Relaxed structures from a DFT study of these cases:
- W on Ga's site with added H near the interface of amorphous SiO2 on β-Ga2O3(-201)
- W on Ga's site near the interface of amorphous SiO2 on β-Ga2O3(-201)

They can include metastable forms and reference structures, such as a clean host or a free molecule. Learned potentials proposed many of the starting structures, and made any amorphous part.

A periodic cell (Ga59HO156Si33W, charge +1, net moment 3 μB), relaxed in r2SCAN:
250
Lattice="10.5862 0 0 0.3246 10.5813 0 0 0 27.0751" pbc="T T T"
Ga 4.101 6.828 0.293
Ga 7.999 0.592 0.364
Ga 10.267 2.888 0.63
Ga 1.764 4.758 0.683
O 9.786 1.106 0.839
O 3.515 5.162 0.852
O 5.824 7.168 0.896
O 8.054 9.393 0.888
O 1.424 3.03 1.134
O 8.975 6.539 1.051
O 2.07 0.327 1.224
Ga 6.379 8.835 1.298
O 10.769 8.881 1.26
O 6.949 1.635 1.412
O 3.038 7.994 1.376
O 4.118 2.377 1.475
O 6.3 4.474 1.457
O 5.14 10.107 1.517
O 9.078 3.856 1.576
O 0.838 5.968 1.691
Ga 4.562 4.086 2.211
Ga 0.155 0.076 2.271
Ga 5.321 1.209 2.329
Ga 7.447 3.234 2.297
Ga 6.588 6.104 2.324
Ga 9.039 8.448 2.257
Ga 2.478 2.091 2.406
Ga 1.481 7.543 2.417
Ga 3.526 9.604 2.403
Ga 9.698 5.454 2.531
O 7.204 7.992 2.967
O 0.793 1.513 3.324
O 1.709 9.307 3.323
O 9.529 10.043 3.259
O 2.989 3.669 3.413
O 5.088 5.672 3.392
O 10.043 7.278 3.415
O 3.49 0.738 3.454
O 5.788 2.87 3.452
O 7.96 5.309 3.451
O 6.361 0.101 3.639
O 8.529 2.281 3.663
O 4.531 8.54 3.676
O 10.712 4.382 3.75
O 2.312 6.536 3.792
Ga 8.037 0.599 4.15
Ga 10.231 2.677 4.194
Ga 1.846 4.814 4.226
Ga 4.042 6.868 4.245
Ga 6.197 9.037 4.236
Ga 1.536 9.415 5.207
Ga 3.403 0.936 5.289
Ga 5.593 3.071 5.252
Ga 7.778 5.207 5.286
Ga 9.94 7.304 5.274
O 3.204 9.842 5.849
O 5.082 1.405 5.88
O 7.272 3.547 5.887
O 9.453 5.648 5.922
O 1.024 7.769 5.865
O 0.05 0.028 6.006
O 7.89 0.704 6.036
O 6.593 6.394 6.038
O 8.73 8.484 6.005
O 2.245 2.139 6.069
O 10.085 2.81 6.075
O 4.441 4.241 6.084
O 1.678 4.913 6.098
O 3.85 7.021 6.094
O 6.018 9.152 6.067
Ga 9.39 10.029 7.018
Ga 6.099 0.337 7.082
Ga 0.693 1.551 7.069
Ga 8.306 2.442 7.059
Ga 2.886 3.66 7.099
Ga 10.506 4.535 7.104
Ga 5.054 5.776 7.083
Ga 2.085 6.659 7.065
Ga 7.205 7.907 7.095
Ga 4.233 8.791 7.076
O 9.502 1.213 8.078
O 3.281 5.41 8.109
O 0.543 6.068 8.143
O 5.445 7.539 8.064
O 2.698 8.184 8.113
O 7.621 9.671 8.056
O 4.865 10.331 8.12
O 6.786 1.841 8.169
O 1.097 3.313 8.152
O 8.948 3.928 8.2
O 1.693 0.487 8.319
O 10.405 8.95 8.254
O 3.897 2.598 8.363
O 6.071 4.714 8.358
O 8.222 6.811 8.366
Ga 9.942 7.273 8.81
Ga 1.518 9.383 8.829
Ga 5.586 3.02 8.916
Ga 7.761 5.117 8.921
Ga 3.374 0.926 8.953
Ga 9.347 1.362 9.916
Ga 3.11 5.547 9.943
Ga 5.215 7.745 9.884
Ga 7.404 9.904 9.901
Ga 0.936 3.448 10.018
O 6.892 8.223 10.415
O 9.136 10.275 10.393
O 4.798 6.042 10.484
O 0.397 1.803 10.596
O 2.613 3.908 10.609
O 2.019 6.786 10.748
O 9.86 7.36 10.691
O 4.139 8.952 10.673
O 1.326 9.455 10.674
O 5.951 0.407 10.816
O 3.133 1.157 10.777
O 5.544 3.166 10.787
O 7.553 5.074 10.845
O 10.319 4.598 10.929
O 8.301 2.265 11.295
Ga 5.655 4.835 11.642
W 8.003 7.022 11.612
Ga 10.249 9.228 11.574
Ga 0.523 6.17 11.698
Ga 2.655 8.39 11.724
Ga 1.492 0.716 11.901
Ga 4.648 10.477 11.917
Ga 6.413 1.83 12.01
Ga 3.53 2.785 11.986
Ga 8.78 4.061 12.017
O 8.705 8.735 12.481
O 10.404 0.169 12.653
O 2.943 10.007 12.694
O 4.743 1.584 12.801
O 4.203 4.406 12.805
O 6.214 6.358 12.767
O 0.714 7.851 12.833
O 1.936 2.304 12.933
Ga 9.121 1.372 12.962
O 1.427 5.132 13.009
O 9.014 5.869 13.037
O 3.601 7.282 12.995
O 6.98 3.663 13.214
O 5.713 9.391 13.163
O 7.467 0.74 13.386
O 9.699 3.061 13.381
H 6.537 5.857 13.534
Ga 3.096 5.652 13.592
Ga 7.492 9.505 13.574
Ga 0.852 3.519 13.761
Ga 5.196 7.786 13.778
Si 8.488 6.57 14.497
O 7.408 7.808 14.505
Si 0.613 7.891 14.468
Si 6.998 3.81 14.871
O 0.923 9.386 14.944
O 1.704 6.846 15.054
O 9.83 7.246 15.094
O 7.743 5.264 15.167
O 4.812 7.245 15.434
O 5.505 3.925 15.52
O 0.74 4.202 15.457
O 9.268 0.351 15.624
O 7.7 2.528 15.561
O 3.164 5.127 15.632
Si 1.53 5.491 15.965
Si 0.507 10.421 16.111
O 1.144 1.136 16.313
Si 8.128 1.227 16.421
O 3.22 2.767 16.424
Si 4.178 4.058 16.419
Si 4.847 8.032 16.811
O 6.86 0.33 16.892
O 3.904 9.373 16.865
O 6.382 8.47 17.157
Si 2.11 1.996 17.32
O 0.987 5.945 17.388
O 0.533 9.517 17.437
O 8.929 1.674 17.738
O 4.468 4.551 17.935
O 4.239 7.12 18.012
Si 6.757 9.783 18.02
O 3.019 1.057 18.243
O 8.122 4.114 18.166
O 1.285 2.954 18.333
Si 3.811 10.114 18.323
O 9.146 6.41 18.671
Si 4.873 5.878 18.819
O 6.475 6.089 18.767
Si 10.768 6.265 18.766
O 5.37 10.124 18.842
Si 8.458 2.704 18.877
Si 1.003 9.195 18.956
O 8.008 9.514 19.016
Si 7.907 5.441 19.08
O 2.591 9.43 19.165
O 0.747 7.651 19.32
O 7.073 2.188 19.551
Si 0.62 3.439 19.746
O 0.531 5.051 19.752
O 10.559 10.103 19.832
O 9.715 2.817 19.88
O 4.318 5.873 20.332
Si 9.014 9.793 20.271
O 7.892 4.965 20.623
O 8.107 0.449 21.105
Si 6.944 1.553 21.052
O 1.427 3.046 21.062
O 5.49 0.89 21.273
O 9.114 8.549 21.303
O 3.318 10.298 21.727
Si 4.399 5.585 21.947
Si 7.307 4.351 22.014
O 7.34 2.733 22.076
Si 4.148 0.82 22.177
O 3.558 2.304 22.216
O 5.743 4.718 22.172
O 3.033 4.801 22.349
Si 2.345 3.339 22.357
O 0.893 8.797 22.534
Si 9.833 8.66 22.762
Si 2.172 9.785 22.823
O 4.524 6.882 22.914
O 8.284 4.929 23.152
O 1.196 0.59 23.311
O 9.284 10.014 23.484
O 9.327 7.354 23.578
O 4.588 0.49 23.695
O 1.462 3.106 23.722
O 3.075 9.188 24.02
Si 8.275 6.224 24.122
O 6.736 6.637 24.242
Si 0.92 1.73 24.398
Si 5.223 7.17 24.384
O 9.927 1.606 24.746
O 5.526 8.746 24.694
Si 4.413 9.886 24.654
Si 8.997 0.245 24.881
O 7.675 0.722 25.649
O 8.718 5.794 25.6
O 4.278 6.64 25.57
O 1.665 1.439 25.825
O 9.922 9.692 25.899
O 4.079 10.481 26.125
O 0.241 7.221 26.303
O 1.802 9.377 26.322
Si 2.256 0.172 26.664
O 10.713 4.625 26.704
Si 0.372 8.775 26.681
Si 9.79 6.035 26.757

A periodic cell (Ga59HO156Si33W, charge +1, net moment 3 μB), relaxed in r2SCAN:
250
Lattice="10.5862 0 0 0.3246 10.5813 0 0 0 27.0751" pbc="T T T"
Ga 4.119 6.842 0.298
Ga 8.017 0.593 0.372
Ga 10.29 2.887 0.63
Ga 1.781 4.766 0.677
O 9.806 1.105 0.84
O 3.535 5.17 0.843
O 5.846 7.174 0.898
O 8.075 9.395 0.9
O 1.45 3.032 1.119
O 8.983 6.525 1.051
O 2.086 0.327 1.224
Ga 6.4 8.839 1.309
O 10.779 8.877 1.266
O 6.973 1.638 1.421
O 3.061 8.002 1.385
O 4.143 2.384 1.475
O 6.324 4.477 1.458
O 5.163 10.114 1.519
O 9.105 3.851 1.587
O 0.863 5.972 1.696
Ga 4.584 4.095 2.208
Ga 0.18 0.08 2.274
Ga 5.343 1.214 2.333
Ga 7.47 3.238 2.304
Ga 6.616 6.107 2.322
Ga 9.059 8.46 2.272
Ga 2.501 2.099 2.401
Ga 1.504 7.548 2.42
Ga 3.551 9.61 2.406
Ga 9.723 5.457 2.53
O 7.227 7.996 2.977
O 0.818 1.524 3.317
O 1.735 9.313 3.326
O 9.554 10.053 3.269
O 3.011 3.679 3.404
O 5.112 5.679 3.389
O 10.067 7.284 3.416
O 3.518 0.744 3.453
O 5.814 2.874 3.456
O 7.985 5.313 3.453
O 6.385 0.104 3.648
O 8.553 2.287 3.671
O 4.558 8.547 3.682
O 0.152 4.392 3.755
O 2.341 6.546 3.797
Ga 8.059 0.607 4.159
Ga 10.257 2.685 4.19
Ga 1.874 4.823 4.224
Ga 4.073 6.874 4.253
Ga 6.223 9.04 4.25
Ga 1.582 9.414 5.212
Ga 3.455 0.93 5.289
Ga 5.637 3.074 5.257
Ga 7.814 5.217 5.289
Ga 9.975 7.314 5.276
O 5.127 1.409 5.888
O 7.314 3.555 5.89
O 9.49 5.657 5.922
O 1.06 7.772 5.869
O 3.248 9.842 5.856
O 0.092 0.035 5.995
O 7.92 0.715 6.048
O 6.632 6.404 6.045
O 8.767 8.494 6.014
O 2.302 2.138 6.067
O 10.129 2.812 6.073
O 4.486 4.249 6.077
O 1.724 4.918 6.1
O 3.894 7.026 6.104
O 6.053 9.156 6.082
Ga 0.744 1.55 7.048
Ga 9.43 10.041 7.01
Ga 6.136 0.358 7.109
Ga 8.339 2.455 7.072
Ga 2.946 3.659 7.091
Ga 10.552 4.541 7.093
Ga 5.099 5.78 7.09
Ga 2.13 6.663 7.073
Ga 7.234 7.921 7.105
Ga 4.277 8.796 7.101
O 9.544 1.209 8.067
O 1.156 3.308 8.127
O 3.339 5.408 8.111
O 0.583 6.075 8.139
O 5.488 7.542 8.099
O 2.732 8.195 8.108
O 7.653 9.684 8.077
O 4.902 10.345 8.126
O 6.822 1.865 8.198
O 8.999 3.937 8.192
O 10.45 8.974 8.246
O 1.732 0.499 8.327
O 3.95 2.617 8.391
O 6.12 4.713 8.358
O 8.26 6.823 8.359
Ga 9.976 7.295 8.775
Ga 1.563 9.391 8.838
Ga 7.806 5.128 8.908
Ga 3.418 0.938 8.961
Ga 5.632 3.044 8.991
Ga 9.406 1.301 9.895
Ga 3.259 5.511 9.95
Ga 5.305 7.7 9.943
Ga 7.438 9.903 9.926
Ga 1.027 3.41 9.974
O 6.995 8.196 10.443
O 9.183 10.234 10.413
O 4.916 5.994 10.53
O 0.433 1.801 10.591
O 2.658 3.917 10.629
O 2.163 6.807 10.688
O 9.941 7.362 10.662
O 4.224 8.951 10.671
O 1.375 9.445 10.687
O 5.99 0.418 10.838
O 3.168 1.163 10.782
O 10.41 4.599 10.845
O 7.675 5.065 10.832
O 5.569 3.228 10.866
O 8.326 2.217 11.231
Ga 0.66 6.19 11.509
Ga 10.293 9.2 11.607
W 8.063 7.001 11.656
Ga 2.753 8.401 11.724
Ga 8.873 3.952 11.791
Ga 1.532 0.71 11.888
Ga 5.734 4.878 11.893
Ga 4.691 10.467 11.947
Ga 6.408 1.862 12.043
Ga 3.575 2.804 12.002
O 8.738 8.719 12.548
O 10.435 0.178 12.648
O 2.971 10.012 12.697
O 4.746 1.577 12.829
O 6.402 6.403 12.77
O 0.69 7.823 12.822
Ga 9.135 1.358 12.949
O 1.958 2.31 12.922
O 4.145 4.436 12.875
O 1.336 5.189 12.995
O 3.64 7.279 12.994
O 6.897 3.64 13.22
O 8.99 5.76 13.175
O 5.714 9.353 13.161
O 9.705 3.078 13.28
O 7.474 0.765 13.369
H 9.935 5.685 13.418
Ga 3.041 5.706 13.631
Ga 7.474 9.537 13.563
Ga 0.864 3.505 13.723
Ga 5.342 7.646 13.738
Si 0.522 7.881 14.453
Si 8.277 6.602 14.61
O 7.339 7.915 14.622
Si 6.895 3.831 14.87
O 0.806 9.377 14.93
O 1.623 6.851 15.057
O 9.736 7.194 15.056
O 7.642 5.264 15.264
O 0.658 4.218 15.398
O 4.776 7.222 15.406
O 7.619 2.543 15.549
O 5.408 3.908 15.531
O 9.182 0.361 15.609
O 3.078 5.136 15.656
Si 1.447 5.489 15.962
Si 0.414 10.418 16.102
O 1.054 1.131 16.3
Si 8.041 1.24 16.408
O 3.116 2.77 16.415
Si 4.088 4.052 16.43
Si 4.787 8.012 16.778
O 3.843 9.355 16.843
O 6.785 0.328 16.886
O 6.313 8.457 17.171
Si 2.024 1.983 17.314
O 0.874 5.922 17.373
O 0.452 9.507 17.422
O 8.855 1.673 17.724
O 4.376 4.532 17.95
O 4.167 7.103 17.984
Si 6.684 9.78 18.017
O 2.939 1.037 18.22
O 8.06 4.107 18.169
O 1.205 2.941 18.335
Si 3.742 10.095 18.299
O 9.057 6.418 18.663
Si 4.793 5.873 18.81
O 6.397 6.07 18.758
Si 10.675 6.259 18.76
O 5.295 10.127 18.832
Si 8.389 2.694 18.873
Si 0.934 9.185 18.94
O 7.935 9.523 19.021
Si 7.83 5.435 19.077
O 2.523 9.411 19.142
O 0.674 7.641 19.302
O 7.008 2.176 19.551
Si 0.54 3.433 19.746
O 0.438 5.045 19.742
O 10.499 10.096 19.818
O 9.643 2.798 19.88
O 4.253 5.882 20.33
Si 8.955 9.791 20.267
O 7.833 4.966 20.621
O 8.07 0.451 21.109
Si 6.897 1.544 21.055
O 1.343 3.064 21.07
O 5.456 0.856 21.281
O 9.064 8.548 21.301
O 3.28 10.278 21.71
Si 4.351 5.585 21.942
Si 7.256 4.347 22.013
O 3.508 2.304 22.126
O 7.285 2.729 22.075
Si 4.094 0.818 22.153
O 5.692 4.714 22.166
Si 2.302 3.337 22.339
O 2.987 4.8 22.347
O 0.858 8.785 22.519
Si 9.798 8.653 22.755
Si 2.136 9.771 22.811
O 4.491 6.879 22.908
O 8.239 4.92 23.148
O 1.162 0.579 23.293
O 9.261 10.006 23.488
O 9.3 7.342 23.568
O 4.493 0.539 23.694
O 1.458 3.087 23.724
O 3.038 9.185 24.014
Si 8.25 6.215 24.119
O 6.714 6.637 24.25
Si 0.911 1.711 24.394
Si 5.207 7.19 24.364
O 5.518 8.775 24.606
Si 4.381 9.893 24.631
O 9.919 1.599 24.752
Si 8.989 0.237 24.884
O 8.711 5.781 25.592
O 4.271 6.695 25.573
O 7.672 0.713 25.66
O 1.668 1.411 25.813
O 9.926 9.69 25.901
O 4.081 10.447 26.125
O 0.23 7.217 26.299
O 1.804 9.358 26.335
Si 2.26 0.153 26.664
O 10.721 4.625 26.704
Si 9.784 6.026 26.749
Si 0.369 8.767 26.685

A periodic cell (Ga59HO156Si33W, charge +4), relaxed in HSE06:
250
Lattice="10.5862 0 0 0.3246 10.5813 0 0 0 27.0751" pbc="T T T"
Ga 7.993 0.596 0.317
Ga 4.11 6.791 0.269
Ga 10.269 2.888 0.595
Ga 1.764 4.751 0.657
O 9.762 1.12 0.841
O 3.506 5.158 0.888
O 5.81 7.154 0.917
O 8.039 9.402 0.866
O 8.999 6.542 1.033
O 2.062 0.342 1.21
O 1.405 3.044 1.158
Ga 6.37 8.827 1.221
O 10.766 8.895 1.242
O 6.963 1.617 1.418
O 3.049 7.981 1.368
O 4.12 2.381 1.484
O 6.305 4.486 1.495
O 5.144 10.096 1.518
O 9.092 3.831 1.6
O 0.863 5.934 1.726
Ga 0.137 0.085 2.244
Ga 4.56 4.085 2.208
Ga 9.029 8.459 2.193
Ga 5.322 1.207 2.293
Ga 7.446 3.219 2.269
Ga 2.472 2.086 2.388
Ga 6.576 6.118 2.351
Ga 1.494 7.541 2.37
Ga 3.508 9.609 2.355
Ga 9.704 5.434 2.479
O 7.195 8.015 2.96
O 0.778 1.507 3.328
O 10.043 7.296 3.349
O 1.694 9.299 3.315
O 9.514 10.035 3.262
O 3.47 0.731 3.443
O 2.991 3.655 3.428
O 5.087 5.68 3.432
O 5.795 2.872 3.454
O 7.986 5.369 3.469
O 6.332 0.14 3.667
O 8.51 2.305 3.706
O 4.482 8.565 3.695
O 10.681 4.417 3.814
O 2.277 6.564 3.834
Ga 8.025 0.61 4.112
Ga 10.229 2.683 4.172
Ga 1.846 4.814 4.185
Ga 4.02 6.884 4.228
Ga 6.157 9.062 4.173
Ga 10.013 7.241 5.133
Ga 5.626 3.051 5.24
Ga 1.55 9.409 5.178
Ga 3.42 0.922 5.26
Ga 7.805 5.193 5.275
O 5.083 1.403 5.893
O 7.289 3.553 5.926
O 1.008 7.778 5.911
O 3.2 9.843 5.865
O 0.089 0.013 6.046
O 7.907 0.663 6.047
O 9.465 5.68 5.981
O 6.063 9.132 6.044
O 2.293 2.1 6.128
O 10.12 2.782 6.093
O 4.494 4.201 6.14
O 1.735 4.878 6.097
O 6.624 6.356 6.093
O 3.877 7.012 6.114
O 8.931 8.3 6.285
Ga 2.139 6.627 7.048
Ga 9.432 10.105 7.044
Ga 6.095 0.349 7.076
Ga 0.736 1.528 7.077
Ga 8.327 2.438 7.073
Ga 2.936 3.624 7.097
Ga 10.581 4.482 7.068
Ga 5.076 5.747 7.071
Ga 7.141 7.906 7.084
Ga 4.213 8.801 7.08
Ga 9.853 7.346 7.902
O 9.497 1.216 8.136
O 3.314 5.405 8.144
O 0.543 6.089 8.069
O 5.441 7.549 8.104
O 2.695 8.175 8.136
O 7.597 9.658 8.073
O 4.869 10.323 8.126
O 6.781 1.852 8.182
O 1.134 3.307 8.191
O 8.998 3.933 8.183
O 10.357 9.026 8.346
O 1.693 0.478 8.387
O 3.918 2.61 8.443
O 8.173 6.866 8.417
O 6.079 4.763 8.451
Ga 7.819 5.128 8.816
Ga 1.493 9.36 8.829
Ga 3.388 0.923 8.967
Ga 5.614 3.05 8.959
Ga 5.196 7.691 9.888
Ga 7.445 9.89 9.865
Ga 9.349 1.344 9.982
Ga 0.987 3.385 10.039
Ga 3.147 5.497 9.958
O 6.987 8.084 10.471
O 9.127 10.247 10.5
O 0.412 1.768 10.652
O 2.63 3.902 10.681
O 4.762 6.064 10.68
O 4.196 8.915 10.725
O 1.258 9.405 10.691
O 5.988 0.3 10.841
O 3.173 1.139 10.82
O 7.729 5.244 10.814
O 2.066 6.778 10.794
O 9.701 7.087 10.787
O 5.591 3.254 10.856
O 8.197 2.358 11.097
O 10.391 4.511 11.061
W 8.083 7.016 11.537
Ga 2.616 8.456 11.65
Ga 0.619 6.101 11.716
Ga 10.261 9.333 11.705
Ga 6.499 1.789 11.899
Ga 5.773 4.837 11.906
Ga 1.518 0.781 11.958
Ga 3.613 2.808 12.028
Ga 8.829 3.877 11.973
Ga 4.657 10.474 11.968
H 4.146 6.725 12.051
O 8.59 8.632 12.458
O 6.432 6.543 12.592
O 2.923 9.985 12.69
O 10.426 0.209 12.752
O 4.852 1.584 12.776
O 0.634 7.87 12.838
O 4.237 4.437 12.925
O 3.782 7.153 12.881
O 2.005 2.324 12.981
O 1.501 5.151 13.065
O 8.897 6.073 13.059
O 7.052 3.806 13.19
O 5.693 9.367 13.194
O 7.559 0.725 13.343
O 9.739 3.012 13.414
Ga 7.431 9.575 13.608
Ga 9.269 1.26 13.656
Ga 0.899 3.54 13.783
Ga 3.132 5.638 13.809
Ga 5.495 7.673 13.836
Si 0.581 7.902 14.494
Si 8.426 6.628 14.577
O 7.386 7.903 14.581
Si 7.001 3.916 14.873
O 1.698 6.848 15.024
O 0.878 9.402 14.966
O 9.796 7.293 15.122
O 7.796 5.303 15.255
O 4.707 7.266 15.377
O 9.342 0.562 15.524
O 7.669 2.554 15.477
O 5.511 4.019 15.511
O 0.745 4.226 15.464
O 3.148 5.164 15.72
Si 1.496 5.516 16.016
Si 0.568 10.477 16.135
O 1.209 1.173 16.289
Si 8.096 1.314 16.438
O 3.269 2.795 16.41
Si 4.212 4.087 16.474
O 6.919 0.294 16.826
Si 4.79 8.035 16.789
O 3.842 9.363 16.856
O 6.334 8.483 17.068
Si 2.167 2.035 17.329
O 0.913 6.025 17.378
O 0.456 9.614 17.453
O 8.932 1.754 17.703
O 4.51 4.56 17.974
O 4.228 7.103 17.984
Si 6.751 9.756 17.98
O 3.076 1.083 18.217
O 8.106 4.152 18.178
O 1.33 2.991 18.316
Si 3.797 10.123 18.312
O 9.131 6.429 18.727
O 6.473 6.141 18.797
Si 10.745 6.307 18.807
O 5.368 10.106 18.785
Si 8.471 2.754 18.898
Si 4.877 5.91 18.86
Si 0.951 9.259 18.982
O 7.991 9.487 18.971
Si 7.889 5.463 19.122
O 2.54 9.503 19.139
O 0.729 7.707 19.302
O 7.101 2.184 19.53
Si 0.665 3.469 19.745
O 0.579 5.081 19.737
O 9.759 2.849 19.848
O 10.487 10.142 19.835
Si 8.949 9.776 20.274
O 4.299 5.915 20.352
O 7.869 4.938 20.636
Si 6.882 1.559 21.03
O 1.481 3.055 21.039
O 7.979 0.394 21.103
O 5.389 0.975 21.181
O 9.099 8.527 21.281
O 3.269 10.331 21.716
Si 7.271 4.336 22.032
Si 4.377 5.6 21.971
O 7.298 2.72 22.061
Si 4.119 0.825 22.175
O 5.715 4.721 22.167
O 3.518 2.292 22.364
Si 2.326 3.352 22.39
O 3.015 4.811 22.359
O 0.877 8.812 22.512
Si 9.824 8.642 22.741
Si 2.147 9.8 22.822
O 4.516 6.89 22.937
O 8.248 4.911 23.163
O 1.173 0.59 23.343
O 9.337 7.327 23.545
O 9.256 9.985 23.465
O 4.676 0.38 23.619
O 1.375 3.133 23.708
O 3.065 9.198 24.003
Si 8.267 6.226 24.101
O 6.744 6.683 24.23
Si 0.854 1.753 24.385
Si 5.215 7.148 24.409
Si 4.401 9.885 24.643
O 9.859 1.61 24.709
Si 8.961 0.235 24.843
O 5.454 8.706 24.841
O 7.639 0.695 25.621
O 8.716 5.806 25.582
O 4.291 6.531 25.572
O 1.56 1.487 25.845
O 9.913 9.712 25.888
O 3.712 0.009 26.063
O 0.254 7.233 26.303
O 1.801 9.403 26.319
Si 2.22 0.223 26.63
O 10.708 4.634 26.708
Si 9.792 6.049 26.721
Si 0.371 8.795 26.652
